First-principles data

When BeCdSeTe (space group Pmm2) is calculated with r2SCAN meta-GGA, the volume is 25.4 Å³/atom.
We ran DFT (PBEsol) on MgPbSe₂ (space group R-3m, #166) and found that its volume is 24.3 Å³/atom.